crystal & functional & dipole potential step across the interface [eV] \\
\hline
trigonal SiO$_2$(01$\bar{1}$1) with a ZrSiS(001) overlayer & r2SCAN+rVV10 & 0.29 \\
Si$_2$N$_2$O(100) with an Al(111) overlayer & r2SCAN+rVV10 & -0.72 \\